Computed values

the surface reaction Al(CH3)I_ads → AlI_ads + CH3_ads over Mo(110) was studied in RPBE//rev-vdW-DF2 (remark: this method puts whole depositions too far uphill; an adsorbate has partly split; a pose with a barely broken bond is lower), where its ΔE_rxn (species adsorbed separately) equals 0.45 eV.
Within r2SCAN+rVV10, a C atom (in a molecule with no bond to the surface; bonded to H, 2 C and Ru; one of 5 alike) of intact adsorbed RuCpEt(CO)2 on amorphous SiO2 with 4.1 OH per nm² (coverage 0.69 per nm²) (remark: one small patch, and a learned potential made the glass; the surface is metastable, as it has a lower form) is found to have a C–H bond length of 1.08 angstrom, a lower end of the C–C bond-length range of 1.42 angstrom, a maximum C–C bond length of 1.43 angstrom, a C–Ru bond length of 2.28 angstrom and a vertical position with respect to the top non-H surface atom prior to adsorption of 2.0 angstrom.
the product complex for the gas-phase ligand-exchange reaction Ga(CH3)3 + BH3 → GaH(CH3)2 + BH2CH3 (singlet spin state) was studied in ωB97X-D3(BJ), where its distance between the B and C atoms that become bonded in the reaction equals 1.60 angstrom and its MBO of the B–C bond that forms in the reaction equals 1.17.
Au on Mg's site in MgO (Fm-3m) (charge -1, no free-carrier scattering, 1e20 defects/cm³) was studied in HSE06 (partly with r2SCAN force constants) + T-matrix and Boltzmann transport (remark: the same calculation in r2SCAN missed its lab check on dopants that give free carriers; may not be converged in the phonon mesh), where its lattice thermal conductivity at 300 K with defect scattering from the mass difference only equals 42.0 W/(m K).
the (43-73) twin boundary of hexagonal close-packed Ru was studied in r2SCAN meta-GGA (remark: not checked against measurements; a lower structure may exist; may depend on the cell's size), where its work of separation, W_sep equals 5.16 J m⁻².
the gas-phase dissociative ionization e⁻ + GeMe3(SiMe3) → GeMe3⁺ + SiMe3 + 2 e⁻ was studied in B2GP-PLYP-D3(BJ)//ωB97X-D3(BJ) (remark: not checked against measurements), where its thermodynamic threshold (T = 0 K) equals 9.53 eV.
LuNi4Sn (F-43m) (geometry optimized at the r²SCAN level) was studied in HSE06 hybrid DFT, where its product of bulk resistivity and electron mean free path, ρ₀λ, for constant mean free path equals 15.3 ×10⁻¹⁶ Ω m².
Within ωB97X-D3(BJ), gaseous Mg(vinyl)Cl⁻ (doublet, anion of: chloro(vinyl)magnesium) is found to have a distance from the magnesium centre to a ligand carbon atom of 2.141 angstrom, a r(Mg-Cl) of 2.322 angstrom and an angle between the Mg–C and Mg–Cl bonds of 116 degrees.
A Br atom (bonded to Ta of the surface) of reacted HBr (split into Br (on Ta) and H (on Ta)) on distorted form of the adsorbate-free c-TaN(100) surface (adsorbed at an areal density of 0.65/nm²) was studied in RPBE ΔSCF on r2SCAN+rVV10 geometries (remark: its lab check passed, but had no case like this; the thin slab distorts; the surface is metastable, as it has a lower form; the slab is probably too thin, so it may be 0.4 eV off; other products may be lower), where its binding energy of the Br 3d5/2 photoemission line (zero at the Fermi level, calibrated using one measured line) equals 68.86 eV.
An O atom (bonded to 2 In, 1 Ga and 1 Zn at 1.99 to 2.26 Å) in amorphous In-Ga-Zn-O (In:Ga:Zn = 3:2:1) (defect-free, melt-quenched sample 1) was studied in r2SCAN meta-GGA (remark: such values missed their lab check; a learned potential made the glass), where its oxygen-17 quadrupolar coupling C_Q equals 2.11 MHz and its η (EFG) equals 0.87.
A Zn atom (neighbours O at 1.99, 2.01, 2.03 and 2.18 Å; nearest metal Ga at 3.15 Å; 2.03 Å from the defect) at an O vacancy (charge +1; the missing O was bonded to 2 Ga and 1 Zn; nearest metals Ga at 1.8 Å, Zn at 2.0 Å, In at 2.5 Å, Ga at 3.0 Å and Zn at 3.2 Å) in amorphous In-Ga-Zn-O (In:Ga:Zn = 2:3:1) was studied in LAK on r2SCAN geometries (remark: not checked against measurements; a learned potential made the glass; it may ionize in a larger cell; the isotropic part lacks core polarization; this form is never the stable one in HSE06), where its contact hyperfine coupling to the Zn-67 nucleus equals 62.3 MHz, its ⁶⁷Zn hyperfine principal value (smallest in magnitude) equals 58.0 MHz, its intermediate-magnitude principal value of the ⁶⁷Zn hyperfine tensor equals 59.6 MHz and its principal ⁶⁷Zn HFCC (largest in magnitude) equals 69.2 MHz.
Within HISS, an O vacancy holding two H in amorphous InGaZnO4 (cooled at 3 K/ps) (mean over sites) (remark: a learned potential made the glass; not checked against measurements) is found to have a reaction energy per H for filling the vacancy from H2 gas (negative = favorable), charge state 0 when empty and 0 when filled, Fermi level at the CBM of 0.09 eV and a reaction energy per H for filling the vacancy from H2 gas (negative = favorable), charge state +2 when empty and 0 when filled, Fermi level at the CBM of -0.27 eV.
Within HSE06 band edges on the r2SCAN+rVV10 line-up, a polar o-phase (Pca21) HfO2 (001) layer between two grounded Si-terminated CoSi2 (001) contacts (monodomain ferroelectric 8 cation layers thick, CoSi2 (CaF2 structure) constrained to its in-plane lattice, abrupt interfaces, polarization with respect to Fm-3m fluorite) (remark: this method missed its lab check; the electrode is strained by up to 5.6%) is found to have an EC − EF at the interface that the polarisation points away from of 2.30 eV, an n-type SBH (polarization into the interface) of 2.20 eV, a p-type SBH (polarization away from the interface) of 3.81 eV and a Φp (P pointing toward the interface) of 3.91 eV.
Within DFT (PBEsol), ZnO (wurtzite), Mg content 25% of all cation sites, adjacent basal planes filled in turn by Mg (Zn36Mg12O48 supercell, zero stress) (remark: not checked against measurements) is found to have a lattice parameter a of 3.245 angstrom and a c lattice parameter of 5.173 angstrom.
Within CCSD(T)//ωB97X-D3(BJ), gaseous CuBr (name: copper monobromide) (remark: includes a large, rough spin-orbit shift) is found to have an ionization energy without geometry relaxation of 9.56 eV.
the gas-phase dissociative ionization e⁻ + NHEt → CH2=NH⁺ + CH3 + 2 e⁻ (parent molecule: ethylaminyl radical) was studied in PBE0-D3(BJ)//ωB97X-D3(BJ) (remark: not checked against measurements), where its thermodynamic threshold (T = 0 K) equals 10.76 eV.
Within r2SCAN+rVV10, the reaction N-H* + SiPh(OMe)3 → N-SiPh(OMe)2* + MeOH (first ligand exchange) on β-Si3N4(0001) with 6.0 NH2 and 6.0 NH per nm² (1.50 nm² cell) (remark: this method missed its lab check on barriers; a higher saddle may lie on the way) is found to have an activation energy from the adsorbed state of 1.08 eV, an ETS − E(separated reactants) of 0.33 eV, a barrier for the back reaction of the adsorbed products of 0.95 eV and a max(Ej − Ei) over all states i and later states j of the reaction path, including the desorbed state of 1.08 eV.
the Σ3 (11-1)/(-1-15)[1-10] asymmetric tilt grain boundary in fluorite NiSi2 was studied in r2SCAN meta-GGA, where its minimum Ni–Ni separation equals 2.51 angstrom, its smallest distance between an nickel atom and any silicon atom equals 2.23 angstrom and its minimum Si–Si separation equals 2.36 angstrom.
Within rev-vdW-DF2, Ti(cyclo[CCHCHCHCHCH])(C6H6) adsorbed on Al-terminated Al3Ti(110) (remark: this method missed its lab check) is found to have a formation energy relative to Ti(s), CH4(g) and H2(g) of 11.59 eV.
CH2NC adsorbed on Ru/Si-terminated CsCl-type RuSi(110) was studied in rev-vdW-DF2, where its smallest bond length between C of the adsorbate and Si of the surface equals 1.85 angstrom, its smallest bond length between C of the adsorbate and Ru of the surface equals 2.04 angstrom, its smallest bond length between N of the adsorbate and Ru of the surface equals 2.12 angstrom, its r_max(C–N), adsorbate-internal bonds equals 1.35 angstrom and its r(C–H) within the adsorbate equals 1.09 angstrom.
the S + Pb system (two neutral atoms in free space) (lowest-lying state found, taken as positive with the positive pole at Pb) was studied in scalar-relativistic r2SCAN, where its dipole moment μ at an interatomic distance of 1.3 Å equals -0.16 D, its dipole moment μ at an interatomic distance of 1.4 Å equals -0.25 D, its dipole moment μ at an interatomic distance of 1.5 Å equals -0.12 D, its dipole moment μ at an interatomic distance of 1.6 Å equals 0.20 D, its dipole moment μ at an interatomic distance of 1.8 Å equals 1.19 D and its dipole moment μ at an interatomic distance of 2 Å equals 2.35 D.
HfCp(NMe2)3 adsorbed on hydroxylated monoclinic ZrO2(-111), with 4.5 bridging OH per nm² (coverage 0.75 per nm², intact) was studied in HSE06-D3//r2SCAN+rVV10 (remark: not checked against measurements; at best metastable, as a reacted form is lower in r2SCAN+rVV10), where its adsorbate binding energy Eb (more negative = stronger binding) equals -1.51 eV.
Within ωB97X-D3(BJ), gaseous OBr2 (name: oxygen dibromide) is found to have a Hirshfeld atomic charge of O of -0.16 e and a Hirshfeld net atomic charge on each bromine of 0.08 e.
Within r2SCAN meta-GGA, off-center N on Si's site in ScSi (Cmcm) (remark: not checked against measurements) is found to have a formation energy relative to the most stable N site in the extreme Sc-rich limit, where a native defect has zero formation energy of 0.00 eV, a formation energy relative to the most stable N site in the extreme Si-rich limit, where a native defect has zero formation energy of 2.57 eV and a defect formation energy relative to the lowest-energy N site, with chemical potentials halfway between their extremes of 0.77 eV.
Within RPBE, YNi2Ge2 (I4/mmm) (remark: not checked against measurements) is found to have a ρ₀λ product along a (constant mean free path approximation) of 12.8 ×10⁻¹⁶ Ω m², a ρ₀λ product along c (constant mean free path approximation) of 9.39 ×10⁻¹⁶ Ω m² and a direction-averaged ρ₀λ product (constant mean free path approximation) of 11.4 ×10⁻¹⁶ Ω m².
adsorbed Rh(cyclo-CH2CHCHCHCHCH) on the (111) facet of rhodium was studied in RPBE//rev-vdW-DF2 (remark: the same calculation in rev-vdW-DF2 missed its lab check), where its formation energy relative to Rh(s), CH4(g) and H2(g) equals 7.75 eV.
Within r2SCAN ΔSCF on HSE06 geometries, a Si atom (bonded to 4 N at 1.69 to 1.80 Å; 4.3 Å into the amorphous Si3N4 from the interface) in a stack of Si3N4 on Si(001) (remark: atoms' shifts narrowly missed their lab check; one small model of the interface; the frozen core made Si's shifts 12% too large in test molecules; includes this model's interface dipole) is found to have a Si 2p chemical shift from the average binding energy in the bulk-like region of the elemental Si of 3.06 eV.
Within ωB97X-D3(BJ), the reactant complex of the gas-phase reaction HfCl4 + Si(OCH3)(OSiH3)3 → Hf(CH3O)Cl3 + SiCl(OSiH3)3 (singlet; second reactant: a molecular model of a methoxy group; surface modeled: silica) is found to have a Hf-Cl bond length (bond that breaks during the reaction) of 2.42 angstrom, a Hf–Cl Mayer BO (bond cleaved in the reaction) of 0.95, a Si-O bond length (bond that breaks during the reaction) of 1.66 angstrom, a Si–O Mayer BO (bond cleaved in the reaction) of 0.99, a distance between the Hf and O atoms that become bonded in the reaction of 2.29 angstrom and a MBO of the Hf–O bond that forms in the reaction of 0.32.
gaseous Co(EtCp)H (name: (ethylcyclopentadienyl)hydridocobalt) was studied in binary-encounter-Bethe (BEB) theory on Hartree-Fock orbitals with an ωB97M-V threshold (remark: not checked against measurements; its ionization threshold is unsure; Hartree-Fock's electronic state may differ from DFT's), where its 10 eV total electron ionisation (EI) cross-section equals 0.454 Å², its 12 eV total electron ionisation (EI) cross-section equals 1.38 Å², its 15 eV total electron ionisation (EI) cross-section equals 3.05 Å², its 20 eV total electron ionisation (EI) cross-section equals 6.78 Å², its 30 eV total electron ionisation (EI) cross-section equals 12.5 Å² and its 50 eV total electron ionisation (EI) cross-section equals 17.4 Å².
Within rev-vdW-DF2, O adatom layer on the (110) face of tungsten (A = 1.14 nm²) (remark: the surface itself rearranges; lies above a mixture of thinner and denser layers in rev-vdW-DF2; may be far too high, as forms that rebuild the surface were set aside) is found to have a mean reaction energy per adsorbate for forming the adlayer from O2(g), at 15.8 nm⁻² of -3.72 eV.
the P6₃mc phase of GaN with 2.08% of its nitrogen atoms replaced by germanium (9.2×10²⁰ cm⁻³) (regularly spaced neutral dopants, constrained to the pristine r2SCAN cell, no SO coupling) was studied in TASK on r2SCAN geometries (remark: not checked against measurements), where its band velocity relative to the undoped band's (corrected for the array's band folding, valence band, at the level that one hole per dopant would reach) equals 0.92, its retained unfolding weight (valence band, at the level for 1 hole per dopant) equals 75 %, its share of the band on Ge (valence band, at the level that one hole per dopant would reach) equals 0.7 % and its share of the band on the replaced atom before doping (valence band, at the level that one hole per dopant would reach) equals 1.6 %.
the Al vacancy on Al-terminated L10 TiAl(111) (unreconstructed surface, lowest-energy termination) was studied in RPBE (remark: not checked against measurements; a lower form of the defect may exist; may include the magnetism of the slab's underside; uses lower magnetic states in which it wasn't relaxed; this ideal face wouldn't be stable in equilibrium), where its effective formation energy (stoichiometric bulk reference, 300 °C) equals -0.17 eV.